Calculated properties

Task: estimate the ωB97M-V/SMD//B3LYP-D4 with no outer waters result for Sb(C$_6$H$_5$O$_7$)(OH)$_3$⁻ (aq) (octahedral, singlet, ligand bound by 1 alcohol O and 2 carboxyl O, protonated at carboxyl O; ligand, in any protonation state: citrate).
Answer: HOMO energy -10.246 eV, ε$_{LUMO}$ (orbital may be diffuse) 0.222 eV, ΔE$_{solv}$ (continuum model) -268.8 kJ mol⁻¹ and dipole moment μ about the centre of mass 11.62 D

Task: estimate the optB88-vdW//rev-vdW-DF2 result for an adlayer of CH3CH(CH2)CH3 on Al/Cu-terminated θ-CuAl2(101) (1.41 nm² cell) (remark: not checked against measurements).
Answer: average formation energy per adsorbate at a coverage of 0.7 nm⁻², relative to gas-phase CH$_4$ and H$_2$ 1.95 eV, average formation energy per adsorbate at a coverage of 1.4 nm⁻², relative to gas-phase CH$_4$ and H$_2$ 1.92 eV, average formation energy per adsorbate at a coverage of 2.1 nm⁻², relative to gas-phase CH$_4$ and H$_2$ 1.90 eV, average formation energy per adsorbate at a coverage of 2.8 nm⁻², relative to gas-phase CH$_4$ and H$_2$ 1.88 eV, average formation energy per adsorbate at a coverage of 3.6 nm⁻², relative to gas-phase CH$_4$ and H$_2$ 1.86 eV and average formation energy per adsorbate at a coverage of 4.3 nm⁻², relative to gas-phase CH$_4$ and H$_2$ 1.86 eV

Q: What does rev-vdW-DF2 give for the band of the Mo-Cl stretch of Cl bonded to Mo and Ru (one mode per cell) at the reacting site after the step MoO2Cl2 → MoO2Cl* + Cl* on (2×2)-O/Ru(0001), 0.25 ML in hcp hollow sites (simulation cell of 1.0 nm²) (remark: not checked against measurements; the product may have lower forms)?
A: The IR band intensity per simulation cell (electric field along the surface normal) is 0.8 km/mol.

Q: What does DD-r2SCAN give for Si on C's site next to interstitial H in 4H-SiC (P63mc) (on the hexagonal site of C, net spin 0 μB at charge +1 and 1 μB at charge 0, in a metastable form at charge +1) (remark: one charge is never the lowest (negative U); such values missed their lab check)?
A: The vertical absorption energy for exciting an electron from the defect at charge 0 to the conduction band is 2.33 eV and the vertical emission energy for radiative capture of a hole by the defect in charge state 0 is 1.17 eV.

Task: estimate the r2SCAN+rVV10 result for a free-standing (101) film of 6 cation layers cut from tetragonal (P42/nmc) ZrO2 (indexed on a 3.6 × 3.6 × 5.2 Å cell, with 2 H2O taken up on each face, doped with 2 Al for Zr and 1 O vacancy per 45 Å² cell, dopants in the middle layers) (remark: not checked against measurements; the doped film is only metastable; sensitive to the arrangement of H).
Answer: absolute change in vacuum-level offset upon doping 0.60 eV

Task: estimate the DLPNO-CCSD(T)/CBS//B3LYP-D4 plus ωB97M-V/SMD solvation with no outer waters result for the aqueous-phase ligand exchange [Au(NO$_3$)(H$_2$O)$_3$]²⁺ + NO$_3$⁻ → [Au(NO$_3$)$_2$(H$_2$O)$_2$]⁺ + H$_2$O (ligand, in any protonation state: nitrate) (remark: the same calculation in ωB97M-V/SMD missed its lab check; the method's mean absolute error on like measurements is 9.5 log units).
Answer: base-10 logarithm of the binding constant K at 25 °C 11.4

Q: What does G0W0@ωB97X-D3(BJ)//ωB97X-D3(BJ) give for gaseous ReS (name: rhenium monosulfide) (remark: not checked against measurements; a ground state's spin is unsure)?
A: The BE of occupied level 1 (levels counted from the highest, degeneracies grouped) is 7.9 eV, the BE of occupied level 2 (levels counted from the highest, degeneracies grouped) is 9.5 eV, the BE of occupied level 3 (levels counted from the highest, degeneracies grouped) is 10.0 eV, the BE of occupied level 4 (levels counted from the highest, degeneracies grouped) is 10.4 eV, the BE of occupied level 5 (levels counted from the highest, degeneracies grouped) is 10.8 eV and the BE of occupied level 6 (levels counted from the highest, degeneracies grouped) is 11.3 eV.

Task: estimate the ωB97M-V/SMD//B3LYP-D4 result for the aqueous cleavage of the Si-N bond of Si(OH)3-N(CH3)SiH3 (a cluster model of SiCN) by acid hydrolysis with H3O⁺ (3 further explicit waters, etchant at 1 mol/L, associative path) (remark: this method missed its lab check; the change with temperature is unreliable; ωB97M-V's Si-N barriers are far below those from measured etch rates).
Answer: Δ‡G at 80 °C (greatest increase from the reactants or any preceding local minimum) 42.8 kJ mol⁻¹, lg(k/s⁻¹) per bond from Eyring theory at 80 °C and c(etchant) = 1 mol/L 6.5, Δ‡G at 160 °C (greatest increase from the reactants or any preceding local minimum) 58.2 kJ mol⁻¹ and lg(k/s⁻¹) per bond from Eyring theory at 160 °C and c(etchant) = 1 mol/L 5.9

Q: What does r2SCAN+rVV10 give for rock-salt AlN co-doped with 4.17 at.% B and 4.17 at.% Y (cation basis) (stress-free, Al$_{44}$B$_2$Y$_2$N$_{48}$ SQS supercell, one configuration)?
A: The Q$_{Bader}$(Al), mean is 2.54 e, the Q$_{Bader}$(Y), mean is 1.98 e, the Q$_{Bader}$(B), mean is 2.26 e and the Q$_{Bader}$(N), mean is -2.50 e.

Task: estimate the rev-vdW-DF2 result for the band of the bend of OH bonded to two Al (the 3rd highest in wavenumber of 4 such; 2 modes per cell) at the reacting site before the step Ru(chd)(CO)3 → Ru(chd)(CO)2* + CO (chd = 1,3-cyclohexadiene) on hydroxylated α-Al2O3(0001), with 15.3 bridging OH per nm² (1.4 nm² cell) (remark: not checked against measurements; less sure, as it couples to atoms that were held).
Answer: IR band intensity per simulation cell (electric field along the surface normal) 3.8 km/mol

Q: What does PBE0-D3(BJ)//ωB97X-D3(BJ) give for the gas-phase dissociative ionization e⁻ + Co(MeCp)(chd) → Co(chd) + MeCp⁺ + 2 e⁻ (chd: 1,3-cyclohexadiene) (remark: not checked against measurements; the double hybrid and the other functionals disagree; a ground state's spin is unsure)?
A: The E$_{th}$ (thermochemical, 0 K) is 11.87 eV.

Q: What does r2SCAN on HSE06 geometries give for the point defect W$_\text{Hf}$ in ordered Hf$_{0.5}$Zr$_{0.5}$O$_2$ (Pc, #7) (polar orthorhombic phase, Hf and Zr in alternate (001) planes, charge -1, spin 3/2, about C1 symmetry, nucleus: O with 2 Zr at 2.01 to 2.14 Å and 1 W at 2.06 Å, 2.06 Å from the atom with the most spin)?
A: The integrated spin magnetization in the atom's Voronoi volume is 0.109 electrons.

Task: estimate the PBE0-D3(BJ)//ωB97X-D3(BJ) result for gas-phase ligand exchange between SiH$_2$ClCH$_3$ and Al(CH$_3$)$_3$ to form SiH$_2$(CH$_3$)$_2$ and Al(CH$_3$)$_2$Cl (remark: not checked against measurements).
Answer: 298 K activation enthalpy for the singlet channel measured from the separated-reactant asymptote 63.9 kJ mol⁻¹

Task: estimate the r2SCAN-D4//ωB97X-D3(BJ) result for the prereaction complex for gas-phase formation of W(OH)3F3 and HF from W(OH)2F4 and H2O by protonolysis (singlet) (remark: not checked against measurements).
Answer: H(298 K) − ΣH(free reactants, 298 K) -47.5 kJ mol⁻¹

Task: estimate the r2SCAN result for IrAl$_3$ (P6$_3$/mmc, #194) (Na$_3$As structure, under uniaxial tensile stress along [10$\bar{1}$0]).
Answer: length of the most stretched Ir–Al bond at 12.5% tensile strain 3.409 Å, length of the most stretched Ir–Al bond at 13.1% tensile strain 3.457 Å, length of the most stretched Ir–Al bond at 13.4% tensile strain 3.538 Å, length of the most stretched Ir–Al bond at 13.8% tensile strain 3.574 Å and length of the most stretched Ir–Al bond at 15% tensile strain 3.736 Å

Q: What does RPBE ΔSCF on r2SCAN+rVV10 geometries give for an O atom (bonded to C, and to 3 Ta of the surface) of intact adsorbed acetic acid on clean Ta(110) (at a coverage of 0.81/nm²) (remark: not checked against measurements; at best metastable, as a reacted form is lower)?
A: The ΔBE(O 1s) vs. O bonded to C in AcOH(g) (adsorbate-free surface work function Φ added) is -1.28 eV.

Task: estimate the binary-encounter-Bethe (BEB) theory on Hartree-Fock orbitals with an ωB97M-V threshold result for gaseous PH(CF3) (name: hydrido(trifluoromethyl)phosphorus) (remark: this method missed its lab check).
Answer: maximum total electron ionization cross section σ$_{max}$ 7.44 Å²

Task: estimate the optB88-vdW on rev-vdW-DF2 geometries result for an ordered monolayer of the alkyne C10H18 (R-C≡CH → RCC* + ½ H2, R = octyl) on bare Ni(111) (5.5 molecules per nm², 2 per cell) (remark: not checked against measurements).
Answer: reaction energy per molecule relative to the uncoated surface and gas-phase molecules (negative = favorable) -2.54 eV

Task: estimate the r2SCAN+rVV10//rev-vdW-DF2 result for splitting of SiFCH$_3$* into co-products CH$_3$* and SiF* on the (111) face of platinum (remark: not checked against measurements).
Answer: reaction energy at infinite separation of the adsorbed species -0.35 eV

Q: What does r2SCAN give for an In atom (bonded to 6 O; 2.88 Å from the defect) at interstitial H (charge -1; as a hydroxyl; nearest metals Ga at 2.5 Å, In at 2.7 Å, In at 2.9 Å, In at 2.9 Å and In at 3.0 Å) in amorphous In-Ga-Zn oxide (In:Ga:Zn = 3:2:1) (remark: such values missed their lab check, which had only other elements; a learned potential made the glass; it may ionize in a larger cell; metals trap two of the electrons, and in HSE06 such forms are almost never as stable as charge +1; includes a lasting rearrangement of the glass)?
A: The ¹¹⁵In quadrupolar coupling constant C_Q is 310 MHz and the EFG asymmetry parameter η is 0.10.

Task: estimate the HSE06 (partly with r2SCAN force constants) + T-matrix and Boltzmann transport result for the point defect Nb$_\text{In}$ in cubic indium monoarsenide (F$\bar{4}$3m, #216) (charge state +1, 1 unpaired electron, free-carrier scattering neglected, defect concentration 1 × 10²⁰ cm⁻³, T = 300 K, RTA) (remark: the same calculation in r2SCAN missed its lab check on dopants that give free carriers; the defect's scattering is probably a little low; leaves out scattering by the defect's spin or reorientation; from a small supercell, whose images affect the defect strongly).
Answer: phonon frequency at 50% cumulative lattice thermal conductivity 0.98 THz and phonon mean free path at 50% cumulative thermal conductivity 370 nm

Task: estimate the HSE06+D3(BJ)//r2SCAN+rVV10 result for a 2-atom iron cluster supported on β-Si$_3$N$_4$(10$\bar{1}$0) bearing 4.5 NH$_2$ and 4.5 NH per square nanometre (not reacted with the substrate) (remark: the same calculation in r2SCAN+rVV10 missed its lab check; may include a change of the surface itself; an atom lies within the surface; the program warned about an electronic state; the flat form isn't level).
Answer: ΔE(upright or heaped − flat-lying) 0.03 eV

Q: What does rev-vdW-DF2//r2SCAN+rVV10 give for the reaction H2S → SH* + H* (dissociative adsorption) on 0.5 ML O/W(110) in the (2×1) phase with O in threefold hollows (surface supercell of 1.13 nm²) (remark: r2SCAN+rVV10 missed its lab check on barriers)?
A: The activation barrier relative to the adsorbed state is 0.21 eV, the E$_{TS}$ relative to separated reactants is -0.49 eV and the reverse activation energy is 1.38 eV.

Q: What does PBEsol give for sphalerite-structure ZnS:Ca (8.33 at.% of cations) (stress-free, Zn$_{44}$Ca$_4$S$_{48}$ SQS supercell, one configuration) (remark: not checked against measurements)?
A: The lattice constant a is 5.423 Å.

Task: estimate the r2SCAN result for Sn_i in amorphous Si$_2$N$_2$O (q = 0, average of the lowest-energy sites of the cells) (remark: not checked against measurements; a learned potential made the glass; the guest binds to a flaw of the glass in some cells).
Answer: insertion energy relative to bulk Sn 1.46 eV and solution energy referenced to the isolated Sn atom -1.66 eV

Task: estimate the HSE06-D3(BJ) on r2SCAN+rVV10 geometries result for a bilayer of WSSe (S-W-Se from the bottom) on WSSe (Se-W-S from the bottom) in AbA AbA stacking (at -4% biaxial strain, sites lettered from the bottom, anions in capitals) (remark: not checked against measurements; sensitive to the layer spacing, which this method didn't relax).
Answer: total energy minus that of the AbA BcB stacking sequence 122.59 meV per unit cell

Q: What does r2SCAN+rVV10 on rescaled rev-vdW-DF2 geometries give for a substitutional Sc atom in the topmost atomic layer of the stepped Rh(211) surface (remark: the same calculation in rev-vdW-DF2 missed its lab check on pure metals; the slab may have a lower magnetic state)?
A: The ΔE$_{sub}$ (Sc from Sc(s), Rh to Rh(s)) is -2.96 eV and the segregation energy relative to the equivalent site 4.5 Å below the surface (negative if this site is favored) is -1.01 eV.

Task: estimate the r2SCAN ΔSCF result for a Ga atom (neighbours O at 1.95, 1.96, 1.98 and 2.12 Å; H at 1.55 Å; nearest metal Ga at 2.82 Å; 1.55 Å from the defect) at interstitial H (charge -1; as H on metal; nearest metals Ga at 1.5 Å, Zn at 2.1 Å, Ga at 2.7 Å, Zn at 2.9 Å and Ga at 3.1 Å) in a-Ga-Zn-O (cation ratio Ga:Zn = 1:1) (remark: not checked against measurements; a learned potential made the glass; usually not the lowest form at this charge; includes a lasting rearrangement of the glass; without the cell's charged background, about 0.2 eV higher per unit of positive charge).
Answer: Ga 2p binding energy relative to the average for gallium in the defect-free film -0.23 eV

Q: What does r2SCAN give for a near-interface Ge dangling-bond defect in HfO$_2$/Ge(001) (three Ge neighbors) after substitution of P for the undercoordinated atom (bottom interface Ge(001)/HfO$_2$, no. 2, 0.6 Å on the Ge side) (remark: one site in one model; shallow levels aren't counted; includes a wider rearrangement of the stack)?
A: The thermodynamically stable charge state across the entire band gap of Ge is 0.00 e.

Q: What does r2SCAN with HSE06 band edges give for Ga on In's site in InAlP2 (P-4m2) (with the pure elements as reservoirs) (remark: not checked against measurements)?
A: The midgap formation energy is -0.25 eV and the favoured charge state with the Fermi energy at the middle of the band gap is 0.00 e.

Task: estimate the ωB97M-V//ωB97X-D3(BJ) result for the gas-phase dissociation TeCl(NEt2)⁻ → TeCl⁻ + NEt2 (remark: not checked against measurements).
Answer: energy change on dissociation at 0 K 1.09 eV

Q: What does r2SCAN give for boron monoarsenide (BAs) (F$\bar{4}$3m, #216) ([110] compression with full transverse and shear relaxation)?
A: The transverse strain perpendicular to the loading direction and to [001] at 22% compressive strain is 10.1 %.